First-principles data

Within HSE06, the V_Hf defect in monoclinic HfO2 (charge -1, spin 1/2, about C1 symmetry, nucleus: O with 3 Hf at 2.06 to 2.09 Å, 2.89 Å from the atom with the most spin) (remark: the state is in doubt) is found to have an isotropic ¹⁷O hyperfine coupling a of -3.64 MHz, an axial ¹⁷O hyperfine coupling b (A∥ = a + 2b) of -2.50 MHz, a quadrupole coupling eQVzz/h of ¹⁷O of 0.73 MHz, a field-gradient asymmetry η of 0.70, a net spin on the atom (in its Voronoi cell) of 0.013 electrons and a net s spin on the atom (in its PAW sphere) of 0.001 electrons.
Within HSE06, interstitial N in alpha-Al2O3 (space group R-3c) (charge +2, spin 1/2, about C1 symmetry, nucleus: O with 4 Al at 1.87 to 1.93 Å, 2.28 Å from the atom with the most spin) (remark: a lower, rearranged state exists) is found to have an isotropic ¹⁷O hyperfine coupling a of -10.8 MHz, an axial ¹⁷O hyperfine coupling b (A∥ = a + 2b) of -6.28 MHz, a net spin on the atom (in its Voronoi cell) of 0.032 electrons, a net s spin on the atom (in its PAW sphere) of 0.002 electrons and a net p spin on the atom (in its PAW sphere) of 0.028 electrons.
The Cu_Ge defect in rutile GeO2 (charge -1, spin 1, about D2h symmetry, nucleus: O with 3 Ge at 1.89 Å, 4.35 Å from the atom with the most spin, mean of 2 alike) was studied in r2SCAN on HSE06 geometries (remark: in a test radical the isotropic part was over 25% off the all-electron value), where its isotropic ¹⁷O hyperfine coupling a equals -5.13 MHz and its axial ¹⁷O hyperfine coupling b (A∥ = a + 2b) equals -1.52 MHz.
The La_Zr defect in HfZrO4 (space group Pc, no. 7) (polar orthorhombic phase, Hf and Zr in alternate (001) planes, charge +1, spin 1, about C1 symmetry, nucleus: O with 1 Zr at 2.02 Å, 1 Hf at 2.13 Å, 1 O at 2.31 Å and 1 La at 2.51 Å, 2.31 Å from the atom with the most spin) was studied in DD-PBE0 on HSE06 geometries (remark: a lower, rearranged state exists; the defect's images may have set the spin's place), where its isotropic ¹⁷O hyperfine coupling a equals -20.2 MHz, its axial ¹⁷O hyperfine coupling b (A∥ = a + 2b) equals -28.7 MHz, its quadrupole coupling eQVzz/h of ¹⁷O equals -5.80 MHz and its net spin on the atom (in its Voronoi cell) equals 0.356 electrons.
Within r2SCAN on HSE06 geometries, the F_i defect in InGaZnO4 (space group P2/m, no. 10) (Ga and Zn ordered in rows, charge 0, spin 1/2, about Cs symmetry, nucleus: O with 1 Ga at 1.90 Å and 2 Zn at 1.99 Å, 2.22 Å from the atom with the most spin) (remark: in a test radical the isotropic part was over 25% off the all-electron value) is found to have an isotropic ¹⁷O hyperfine coupling a of -79.9 MHz and an axial ¹⁷O hyperfine coupling b (A∥ = a + 2b) of -65.6 MHz.
P on Si's site next to a vacancy of O in α-quartz SiO2 (space group P3221) (charge 0, spin 1/2, about C1 symmetry, nucleus: O with 1 P at 1.60 Å and 1 Si at 1.63 Å, 3.13 Å from the atom with the most spin) was studied in HSE06, where its isotropic ¹⁷O hyperfine coupling a equals 8.80 MHz, its axial ¹⁷O hyperfine coupling b (A∥ = a + 2b) equals -3.22 MHz, its quadrupole coupling eQVzz/h of ¹⁷O equals -7.37 MHz, its field-gradient asymmetry η equals 0.29, its net spin on the atom (in its Voronoi cell) equals 0.014 electrons and its net s spin on the atom (in its PAW sphere) equals -0.001 electrons.
Within PBEsol on HSE06 geometries, the (N_O–N_O) defect complex in cubic In2O3 (charge +1, spin 1/2, about C2 symmetry, nucleus: O with 4 In at 2.16 to 2.22 Å, 3.44 Å from the atom with the most spin, mean of 2 alike) is found to have an isotropic ¹⁷O hyperfine coupling a of 1.21 MHz, an axial ¹⁷O hyperfine coupling b (A∥ = a + 2b) of 0.44 MHz, a quadrupole coupling eQVzz/h of ¹⁷O of 1.36 MHz and a net spin on the atom (in its Voronoi cell) of 0.000 electrons.
The (V_O–V_Mg) defect complex in MgO (space group Fm-3m, no. 225) (charge -1, spin 1/2, about C4v symmetry, nucleus: O with 6 Mg at 2.09 to 2.11 Å, 4.67 Å from the atom with the most spin, mean of 4 alike) was studied in HSE06, where its isotropic ¹⁷O hyperfine coupling a equals -1.51 MHz, its axial ¹⁷O hyperfine coupling b (A∥ = a + 2b) equals -0.16 MHz, its quadrupole coupling eQVzz/h of ¹⁷O equals -0.04 MHz and its net spin on the atom (in its Voronoi cell) equals 0.001 electrons.
The (V_Si–V_O) defect complex in zircon-type HfSiO4 (charge -1, spin 1/2, about C1 symmetry, nucleus: O with 2 Hf at 2.05 to 2.13 Å and 1 O at 2.22 Å, with the most spin) was studied in r2SCAN on HSE06 geometries (remark: this charge is never the stable one; in a test radical the isotropic part was over 25% off the all-electron value), where its isotropic ¹⁷O hyperfine coupling a equals -113 MHz and its axial ¹⁷O hyperfine coupling b (A∥ = a + 2b) equals -127 MHz.
The N_i defect in β-Ga2O3 (space group C2/m, no. 12) (charge +2, spin 1/2, about C1 symmetry, nucleus: O with 1 N at 1.35 Å and 2 Ga at 2.00 to 2.21 Å, 1.35 Å from the atom with the most spin) was studied in HSE06, where its isotropic ¹⁷O hyperfine coupling a equals -20.7 MHz, its axial ¹⁷O hyperfine coupling b (A∥ = a + 2b) equals -26.2 MHz, its quadrupole coupling eQVzz/h of ¹⁷O equals -12.1 MHz, its field-gradient asymmetry η equals 0.35, its net spin on the atom (in its Voronoi cell) equals 0.138 electrons and its net s spin on the atom (in its PAW sphere) equals 0.003 electrons.
Within HSE06, C on O's site in monoclinic ZrO2 (space group P21/c) (charge +3, spin 1/2, on the O site with 3 Zr at a mean 2.09 Å, about C1 symmetry, nucleus: O with 1 C at 1.38 Å and 2 Zr at 2.21 to 2.23 Å, 1.38 Å from the atom with the most spin) is found to have an isotropic ¹⁷O hyperfine coupling a of -11.5 MHz, an axial ¹⁷O hyperfine coupling b (A∥ = a + 2b) of -18.7 MHz, a quadrupole coupling eQVzz/h of ¹⁷O of -7.22 MHz, a field-gradient asymmetry η of 0.58, a net spin on the atom (in its Voronoi cell) of 0.107 electrons and a net s spin on the atom (in its PAW sphere) of 0.002 electrons.
Within r2SCAN on HSE06 geometries, the Cu_Ti defect in anatase (TiO2) (charge 0, spin 3/2, about C2v symmetry, nucleus: O with 1 Cu at 2.02 Å and 2 Ti at 2.10 Å, 2.02 Å from the atom with the most spin) (remark: a lower, rearranged state exists; in a test radical the isotropic part was over 25% off the all-electron value) is found to have an isotropic ¹⁷O hyperfine coupling a of -46.2 MHz and an axial ¹⁷O hyperfine coupling b (A∥ = a + 2b) of -36.0 MHz.
The Ag_Zn defect in wurtzite ZnO (space group P63mc, no. 186) (charge +1, spin 1, about Cs symmetry, nucleus: O with 3 Zn at 2.02 Å and 1 Ag at 2.13 Å, 2.13 Å from the atom with the most spin, mean of 2 alike) was studied in r2SCAN on HSE06 geometries (remark: in a test radical the isotropic part was over 25% off the all-electron value), where its isotropic ¹⁷O hyperfine coupling a equals -29.1 MHz and its axial ¹⁷O hyperfine coupling b (A∥ = a + 2b) equals -22.2 MHz.
Within r2SCAN on HSE06 geometries, a vacancy of O next to interstitial H in hexagonal La2O3 (space group P-3m1) (charge -2, spin 3/2, on the O site with 4 La at a mean 2.39 Å, about C3v symmetry, nucleus: O with 4 La at 2.34 to 2.44 Å, 4.62 Å from the atom with the most spin, mean of 3 alike) (remark: the ground state is unsure; in a test radical the isotropic part was over 25% off the all-electron value) is found to have an isotropic ¹⁷O hyperfine coupling a of -0.83 MHz and an axial ¹⁷O hyperfine coupling b (A∥ = a + 2b) of -0.66 MHz.